According to DFT (PBEsol), ordered In₀.₇₅Ga₀.₂₅P (#215) has an alloy formation enthalpy from the F-43m parent compounds InP and GaP of 15.92 meV/atom.